GGA-PBEsol run on SiO2(101) (α-cristobalite, 4.9 single silanols/nm²), band of the skeletal bend at CH bonded to two C and Ru (mixed with the antisymmetric Ru-C stretch of CH bonded to two C and Ru; the higher in wavenumber of 2 such; one mode per cell) at the reacting site after the step Ru(chd)(CO)3 → Ru(chd)(CO)2* + CO (chd = 1,3-cyclohexadiene), 1.6 nm² cell (remark: not checked against measurements; the product may have lower forms) finished: infrared intensity (per cell, field normal to the surface) = 0.2 km/mol
GGA-PBEsol run on hydrogen-terminated silicon (100)-(2×1) with one hydrogen atom at each end of every dimer, band of the C-C stretch of CH3 bonded to C (mixed with the N-C stretch of CH2 bonded to C and N; Si-N stretch of N bonded to two C and Si; the lower in wavenumber of 2 such; one mode per cell) at the reacting site after the step Si-H* + Hf(NEtMe)4 → Si-NEtMe* + HfH(NEtMe)3, 1.2 nm² cell (remark: not checked against measurements; the product may have lower forms) finished: infrared intensity (per cell, field normal to the surface) = 12 km/mol